[r2SCAN+rVV10] Mo_4 cluster adsorbed on the α-cristobalite SiO2(101) surface at a coverage of 4.9 single silanols/nm² (remark: this method missed its lab check; reactions weren't searched for, so a lower one may exist): energy difference E(surface bonds broken) − E(lowest intact form) = -1.44 eV